crystal  space group  system  method  remark  result
SiC  F-43m  intrinsic stacking fault on (111), under 3% compressive strain along the plane's normal, counting the work against that constant stress  HSE06 on r2SCAN geometries  not checked against measurements  fault energy per unit area 31.2 mJ/m²
intrinsic (111) stacking fault in a random A1-type Al<sub>0.667</sub>Zn<sub>0.333</sub> solid solution  -  without segregation  PBEsol on r2SCAN geometries  the same calculation in r2SCAN missed its lab check  fault energy 170 mJ/m²
GaP  P6<sub>3</sub>mc, hexagonal  IDB* inversion domain boundary on (10-10)  r²SCAN  not checked against measurements  fault energy per unit area 251 mJ/m²
ZnS  P6<sub>3</sub>mc, hexagonal  IDB* inversion domain boundary on (10-10), after sliding sideways from the ideal structure  r²SCAN  not checked against measurements  fault energy per unit area 155 mJ/m²